First-principles data

HSE06 predicts that LuBiC3N6 (R3) (+2% biaxial strain in the (0001) plane) has a CBM effective mass of 1.31 m₀. MACE-MPA-0 (machine-learned potential) predicts that RuCo2PdNi4 (Pmmm) has a lowest optical phonon frequency at Γ (imaginary shown as negative) of 117.9 1/cm. rev-vdW-DF2 predicts that rhombohedral Bi$_2$S$_2$Te (R3m) has a CBM effective mass of 0.23 m₀. r²SCAN predicts that tetragonal SrPt$_3$B (strontium platinum boride) (P4mm) (with the lattice vectors of CaPt$_3$B) has a c$_{33}$ of 273.0 GPa, a c$_{44}$ of 47.45 GPa, a Voigt-Reuss-Hill Poisson ratio ν$_{VRH}$ of 0.365, a longitudinal wave speed c$_L$ in a polycrystal of 4.418 km/s, a v$_t$ (polycrystal) of 2.038 km/s and a Debye temperature from elastic wave velocities of 273.0 K. optPBE-vdW predicts that orthorhombic MnFeZn$_4$ intermetallic (Immm) has a magnetic moment of 0.85 μ_B/atom. SevenNet-l3i5 (machine-learned potential) predicts that Sn6Ge7Si3 (Pm) has an average volume per atom of 27.2 Å³ per atom. PET-OMAD-S (machine-learned potential) gives cubic CsBaP (cesium barium phosphide) (F-43m) a ΔH$_f$ of -0.56 eV/atom. HISS predicts that C10H8As3O6Ta (C2) has a calculated electronic band gap of 2.67 eV. SCAN+rVV10 predicts that tetragonal RbLiZnS$_2$ (rubidium lithium zinc sulfide) (I-4m2) has a ΔH$_f$ of -1.36 eV/atom. r2SCAN+rVV10 predicts that rhombohedral C$_6$H$_{18}$Cr$_2$N$_{12}$ (R-3) (uniaxial strain ∥ [1-100]: -0.8%) has a c-axis length of 10.78 Å, a crystallographic density D$_x$ of 1.588 g/cm^3, an average nearest-neighbour interatomic distance of 1.121 Å, a distance from carbon to the closest atom in its first coordination shell of 1.164 Å, a longest C bond length in the first coordination shell of 1.164 Å and an average strain perpendicular to the loading direction of 0.215 %. PET-MAD-S 1.6 (machine-learned potential) gives monoclinic ordered Ga$_2$Si$_{0.75}$Ge$_{0.25}$O (C2) (-1.5% (100) biaxial strain) an average volume per atom of 16.4 Å³ per atom. HISS predicts that CsCrAs2S7 (C2) (remark: not the ground state) has a calculated electronic band gap of 3.11 eV. SevenNet-0 (machine-learned potential) gives orthorhombic KCaHf$_2$O$_6$ (potassium calcium hafnium oxide) (Cmmm) a Hill-averaged shear modulus G$_H$ of 70.10 GPa, a Hill-averaged Young's modulus of 178.2 GPa, a Voigt-Reuss-Hill Poisson ratio ν$_{VRH}$ of 0.271, a longitudinal wave speed c$_L$ in a polycrystal of 5.921 km/s, a v$_t$ (polycrystal) of 3.319 km/s and a Debye temperature from elastic wave velocities of 457.6 K. vdW-DF-C09 predicts that trigonal Ba$_3$CaSn$_2$O$_9$ (barium calcium tin oxide) (P-3m1) (-2% (10-10) biaxial strain) has a D(E) averaged from about 0.4 eV below to about 0.4 eV above E$_F$ of 0.816 states/eV per atom. r²SCAN gives WCo2 (C2/m) (remark: doubtful: the run may have ended in a false, metastable or unconverged electronic or spin state) a D(E) averaged from about 0.2 eV below to about 0.2 eV above E$_F$ of 1.011 states/eV per atom, a Hill-averaged shear modulus G$_H$ of 133.8 GPa and a Hill-averaged Young's modulus of 349.9 GPa. HSE06+D3 predicts that rhombohedral SiCl$_3$ (R-3) (-0.8% (0001) biaxial strain) has a calculated electronic band gap of 6.40 eV.